{"compound": "Li7Ni2Rh5B4", "space_group": "Amm2", "method": "DFT (r2SCAN)", "ΔHf [eV atom⁻¹]": -0.38}
{"compound": "Cu4NaS4", "space_group": "P-3m1, trigonal", "method": "DFT (r2SCAN)", "ΔHf [eV atom⁻¹]": -0.42}